Calculated properties

AM05 gives Pt3In2Te2 (space group R-3m) (remark: doubtful: it includes the strain energy of another functional's geometry) a formation energy from the elements of -0.28 eV per atom.
PBEsol gives Mg5Cu3 (space group #65) a formation energy from the elements of 0.00 eV per atom.
HSE06 predicts that BaRh3Ga2 (space group #191) (remark: doubtful: it includes the strain energy of another functional's geometry) has a formation energy from the elements of -0.79 eV per atom.
MACE-MPA-0 (machine-learned potential) gives Ti4IrRh (space group #123) a formation energy from the elements of -0.67 eV per atom.
LDA predicts that HfZrGa (space group P63/mmc) has a formation energy from the elements of -0.45 eV per atom.
PBEsol+SOC predicts that L12 Ag3In has a formation energy from the elements of -0.05 eV per atom.
PET-OMAD-S (machine-learned potential) predicts that Sc4AsTe3 (space group Cmmm) has a formation energy from the elements of -1.30 eV per atom.
HSE06 predicts that ZrTiOSe (space group #187) (remark: doubtful: it includes the strain energy of another functional's geometry) has a formation energy from the elements of -1.69 eV per atom.
HSE06 gives Cd2Si2Bi3Sb (space group #5) a formation energy from the elements of 0.15 eV per atom.
LAK predicts that Sr2YFeO6 (space group #225) (remark: not the ground state) has a formation energy from the elements of -2.75 eV per atom.
LDA gives Pd2Sn2SeS5 (space group Cm) (remark: doubtful: it includes the strain energy of another functional's geometry) a formation energy from the elements of -0.39 eV per atom.
HSE06 gives ZnSiS3 (space group #148) a formation energy from the elements of -0.62 eV per atom.
r²SCAN+D3(BJ) gives Bi4Se3 (space group #166) a formation energy from the elements of -0.30 eV per atom.
r2SCAN predicts that Ti2VMoN4 (space group #187) has a formation energy from the elements of -1.28 eV per atom.
HSE06 gives In6AsP2Sb3 (space group #12) a formation energy from the elements of -0.01 eV per atom.
vdW-DF-cx gives PbO2 (space group #62) (remark: doubtful: it includes the strain energy of another functional's geometry) a formation energy from the elements of -0.99 eV per atom. Experimentally, PbO2 (tetragonal, P42/mnm) has a formation enthalpy of -277.4 kJ/mol (298 K).
PBEsol predicts that ZrTi2ZnIn2 (space group #139) has a formation energy from the elements of -0.25 eV per atom.
optB88-vdW gives In4GaN5 (space group #44) (remark: doubtful: it includes the strain energy of another functional's geometry) a formation energy from the elements of -0.22 eV per atom.
HSE06 predicts that PtLi2Cu4 (space group #139) has a formation energy from the elements of -0.15 eV per atom.
MACE-MPA-0 (machine-learned potential) gives GaAsO3 (space group R3m) a formation energy from the elements of -1.61 eV per atom.
PBEsol predicts that Mg2SeTe (space group #156) has a formation energy from the elements of -1.00 eV per atom.
HSE06 predicts that CsAlO2 (space group #141) has a formation energy from the elements of -2.63 eV per atom.
SevenNet-0 (machine-learned potential) gives LiAgPbSnS2Se2 (space group #1) a formation energy from the elements of -0.54 eV per atom.
LDA gives SrCdIn2Sn (space group #107) a formation energy from the elements of -0.35 eV per atom.
vdW-DF-cx predicts that MgCd3SeTe3 (space group #25) (remark: doubtful: it includes the strain energy of another functional's geometry) has a formation energy from the elements of -0.53 eV per atom.
r²SCAN+SOC predicts that PbGe2Si5 (space group Cm) has a formation energy from the elements of 0.14 eV per atom.
LDA gives ZrTi2B6 (space group #166) (remark: doubtful: it includes the strain energy of another functional's geometry) a formation energy from the elements of -1.07 eV per atom.
LDA gives VZrPtS6 (space group #156) (remark: doubtful: it includes the strain energy of another functional's geometry) a formation energy from the elements of -0.98 eV per atom.
rVV10 predicts that Tl3Ga3S3Te2Se (space group #157) has a formation energy from the elements of -0.26 eV per atom.
r2SCAN predicts that Y2In2AlN5 (space group #166) has a formation energy from the elements of -0.92 eV per atom.
r2SCAN gives NiIn4 (space group #221) a formation energy from the elements of -0.02 eV per atom.
PBEsol gives YPt2Ga3 (space group #191) a formation energy from the elements of -0.82 eV per atom.